Task: estimate the DFT (r2SCAN) result for a Ga atom (bonded to 4 O; 3.34 Å from the defect) at an O vacancy (charge +2; the missing O was bonded to 3 Ga; nearest metals Ga at 2.4 Å, Ga at 2.5 Å, Ga at 2.6 Å, Ga at 2.8 Å and Zn at 3.0 Å) in amorphous oxide of Ga and Zn in the atomic ratio 2:1 (remark: such values missed their lab check; a learned potential made the glass; includes a lasting rearrangement of the glass).
Answer: C_Q(⁷¹Ga) 17.8 MHz and asymmetry parameter of the nuclear quadrupole interaction 0.70